DFT results

At the HSE06 level, an oxygen–titanium defect pair (O_N–Ti_Al) in wurtzite aluminium nitride in No. 186 (charge -1, spin 3/2, about C1 symmetry, nucleus: Al with 4 N at 1.81 to 1.90 Å, 3.2 Å from the atom with the most spin) (remark: the isotropic part lacks core polarization) shows a principal ²⁷Al hyperfine coupling of smallest magnitude of 11.5 MHz, an intermediate-magnitude principal value of the ²⁷Al hyperfine tensor of 11.8 MHz and a largest-magnitude principal value of the ²⁷Al hyperfine tensor of 14.0 MHz.